Computed values

Formula  Space group  Case  Theory  Minimum optical phonon frequency ω$_{min}$ at the Γ point (imaginary modes negative) [cm^-1]
HfNb$_{4}$  C2/m  -  MACE-MPA-0 (machine-learned potential)  64.89
HP1-SiS2  P21/c  at 2 GPa  PET-OMAD-S+D3(BJ) (machine-learned potential)  102.0
ScZrN2  P4/mmm  -1.5% uniaxial strain along [110]  optPBE-vdW  232.3
Ti4Cu  I4/m  -  r²SCAN  73.50
Nb$_{4}$Ta$_{4}$SiGe$_{3}$  Amm2  -  PBEsol  -56.04
Ca2CdIBr5  Cm  -1.2% uniaxial strain along [010]  HSE06+D3(BJ)  31.01
Sr$_{2}$IrH$_{5}$  I4mm  -  PBEsol  112.6
YMnSi  P4/nmm  at the lattice parameters of LaMnSi  rVV10  103.2